Calculated properties

We ran r2SCAN on Ag3InGa2O6 [C2/m] and found that its max. Γ phonon freq. (computed cell) is 652.6 cm-1 and its ΔH_mix relative to AgInO2 (R-3m) and AgGaO2 (R-3m) is 14.71 meV/atom. When Ba2LaTaO6 [No. 12] (-1% biaxial strain in the (001) plane) is calculated with r²SCAN+D3(BJ), the V/N is 15.9 Å^3/atom. When CaPbCdO2Cl2 [No. 8] is calculated with SCAN+rVV10 (remark: doubtful), the direction-averaged hole mass mh (harmonic mean) is 1.043 m₀. We ran r2SCAN on Eu2Rh4AsP3 [No. 38] and found that its spin polarisation of the electronic states near the Fermi level is 27.49 %, its VRH shear modulus G is 66.10 GPa, its E_Hill is 169.3 GPa, its largest atomic spin magnetic moment is 6.725 Bohr magnetons, its isotropic Poisson ratio (VRH) is 0.281 and its aggregate compressional wave velocity VP is 4.941 km s⁻¹. We ran PET-OMat-S (machine-learned potential) on CaMg2Au3 [No. 123] and found that its VRH shear modulus G is 24.63 GPa, its E_Hill is 65.60 GPa, its elastic modulus C11 is 79.91 GPa, its elastic modulus C12 is 51.88 GPa, its elastic modulus C13 is 57.38 GPa and its elastic modulus C33 is 97.15 GPa. We ran HISS on In3GaTe4 [No. 63] and found that its calculated electronic band gap is 0.56 eV. We ran HISS on Ba2IrZnN [No. 123] and found that its electronic DOS in a window of about ±0.2 eV centered on the Fermi energy is 0.406 states/eV per atom. When AlBN2 [No. 115] (at 5 GPa) is calculated with PBEsol on HSE06 bands + spin-orbit coupling, the orientation-averaged electron mobility at 300 K is 704.9 cm2/V·s, the basal-plane electron mobility at 300 K is 825.2 cm2/V·s, the mobility of electrons parallel to the c axis at T = 300 K is 464.3 cm2/V·s, the direction-averaged hole drift mobility at 300 K is 96.64 cm2/V·s, the 300 K ab-plane hole mobility μh is 109.8 cm2/V·s and the hole mobility along the c axis at 300 K is 70.23 cm2/V·s.